First-principles data

P_Ti substitutional defect in amorphous Ti₄₂Si₈N₅₀, sample mean, one value per site by RPBE on r2SCAN geometries (remark: not checked against measurements; a learned potential made the glass; some hops differ from the host atom's; other atoms move most in some hops; sites were chosen for an easy hop of the host's atom) -> vacancy-assisted diffusion activation energy measured from the Ti self-diffusion value (difference of migration barriers, less the binding to the vacancy) -0.53 eV
Ga_Ti substitutional defect in amorphous Ti₄₂Si₈N₅₀, sample mean, one value per site by RPBE on r2SCAN geometries (remark: not checked against measurements; a learned potential made the glass; other atoms move most in some hops; only 2 sites gave a value; sites were chosen for an easy hop of the host's atom) -> vacancy-assisted diffusion activation energy measured from the Ti self-diffusion value (difference of migration barriers, less the binding to the vacancy) -0.32 eV